Calculated properties

| Compound | Case | Method | Remark | Initial-state Ga 1s core-level binding energy shift relative to the Ga average in the defect-free film [eV] | Initial-state Ga 1s core-level shift (CLS) from the same atom's binding energy in the pristine structure [eV] |
|---|---|---|---|---|---|
| non-crystalline In–Ga–Zn oxide with [In]:[Ga]:[Zn] = 2:1:1 | Ga atom (bonded to 4 O; 3.07 Å from the defect) at interstitial H (charge -1; as a hydroxyl; nearest metals Ga at 2.5 Å, Ga at 2.6 Å, In at 2.8 Å, Ga at 3.1 Å and Ga at 3.1 Å) | r2SCAN meta-GGA | not checked against measurements; a learned potential made the glass; it may ionize in a larger cell; metals trap two of the electrons, and in HSE06 such forms are almost never as stable as charge +1; includes a lasting rearrangement of the glass; without the cell's charged background, about 0.2 eV higher per unit of positive charge; with the core hole its sign may differ | -0.17 | -0.05 |
| amorphous In-Ga-Zn oxide (In:Ga:Zn = 5:1:3) | Ga atom (with a share of the trapped electrons; neighbours O at 1.87, 1.88 and 1.95 Å; nearest metal Zn at 2.72 Å; 1.56 Å from the defect) at an O vacancy (charge 0; the missing O was bonded to 1 Ga and 2 Zn; nearest metals Ga at 1.6 Å, Zn at 1.7 Å, Zn at 1.8 Å, In at 3.0 Å and Ga at 3.4 Å) | r2SCAN meta-GGA | not checked against measurements; a learned potential made the glass; with the core hole its sign may differ | 0.54 | 0.24 |
| amorphous Ga₂O₃ (a-Ga₂O₃) | Ga atom (bonded to 5 O; to 4 O without the defect; 3.20 Å from the defect) at an O vacancy holding one H (charge +1; as H on metal; the missing O was bonded to 3 Ga; nearest metals Ga at 1.7 Å, Ga at 1.9 Å, Ga at 2.1 Å, Ga at 3.3 Å and Ga at 3.4 Å) | r2SCAN meta-GGA | not checked against measurements; a learned potential made the glass; without the cell's charged background, about 0.2 eV higher per unit of positive charge; with the core hole its sign may differ | 0.15 | -0.11 |
| non-crystalline In–Ga–Zn oxide with [In]:[Ga]:[Zn] = 4:1:1 | Ga atom (bonded to 5 O; 3.56 Å from the defect) at interstitial H (charge -1; as H on metal; nearest metals In at 1.8 Å, In at 2.5 Å, In at 2.9 Å, Zn at 3.3 Å and Zn at 3.5 Å) | r2SCAN meta-GGA | not checked against measurements; a learned potential made the glass; usually not the lowest form at this charge; includes a lasting rearrangement of the glass; without the cell's charged background, about 0.2 eV higher per unit of positive charge; with the core hole its sign may differ | -0.15 | -0.10 |
| non-crystalline In–Ga–Zn oxide with [In]:[Ga]:[Zn] = 1:4:1 | Ga atom (bonded to 5 O; 3.06 Å from the defect) at an O vacancy (charge +2; the missing O was bonded to 1 In and 2 Ga; nearest metals Ga at 2.1 Å, Ga at 2.3 Å, Ga at 2.5 Å, In at 2.9 Å and Ga at 2.9 Å) | r2SCAN meta-GGA | not checked against measurements; a learned potential made the glass; without the cell's charged background, about 0.2 eV higher per unit of positive charge; with the core hole its sign may differ | 0.22 | 0.06 |
| amorphous InGaZnO₄ generated with a cooling rate of 270 K/ps | Ga atom (bonded to 4 O; 3.21 Å from the defect) at interstitial H (charge -1; as a hydroxyl; nearest metals Zn at 2.5 Å, In at 2.5 Å, In at 2.7 Å, Zn at 2.7 Å and Zn at 2.8 Å) | r2SCAN meta-GGA | not checked against measurements; a learned potential made the glass; the structure isn't a minimum in HSE06; it may ionize in a larger cell; metals trap two of the electrons, and in HSE06 such forms are almost never as stable as charge +1; includes a lasting rearrangement of the glass; without the cell's charged background, about 0.2 eV higher per unit of positive charge; with the core hole its sign may differ | -0.14 | 0.13 |
| non-crystalline In–Ga–Zn oxide with [In]:[Ga]:[Zn] = 3:1:2 | Ga atom (bonded to 4 O; 2.59 Å from the defect) at an O vacancy (charge +2; the missing O was bonded to 2 In and 1 Ga; nearest metals In at 2.3 Å, In at 2.4 Å, Ga at 2.6 Å, Zn at 3.4 Å and Ga at 3.5 Å) | r2SCAN meta-GGA | not checked against measurements; a learned potential made the glass; without the cell's charged background, about 0.2 eV higher per unit of positive charge; with the core hole its sign may differ | 0.39 | 0.31 |
| amorphous indium-gallium oxide (1:5 In:Ga) | Ga atom (bonded to 4 O; 3.10 Å from the defect) at an O vacancy holding one H (charge -1; as H on metal; the missing O was bonded to 3 Ga; nearest metals Ga at 1.6 Å, In at 1.8 Å, Ga at 2.1 Å, Ga at 3.1 Å and Ga at 3.4 Å) | r2SCAN meta-GGA | not checked against measurements; a learned potential made the glass; metals trap two of the electrons, and in HSE06 such forms are almost never as stable as charge +1; without the cell's charged background, about 0.2 eV higher per unit of positive charge; with the core hole its sign may differ | 0.00 | -0.58 |